Simulation summary

TiCl₄ on the fully Si–OH terminated 4H-SiC(0001) surface, molecular adsorption, coverage 1.02 nm⁻² / r2SCAN+rVV10 (remark: an idealized termination) / shortest non-bonded adsorbate Cl to surface H distance 2.72 Å / largest change in Ti–Cl bond distance upon adsorption 0.003 Å